V_O defect in amorphous InGaZnO4 generated with a cooling rate of 270 K/ps, realization no. 1 of the 168-atom cell, electron chemical potential at the CBM, atomic reference ½O2; DD-PBE0 (remark: a learned potential made the glass; not checked against measurements; the highest saddle's energy is only estimated; corrected for the glass's own relaxation); E_form,min + E_mig (long-range), charge +2 4.80 eV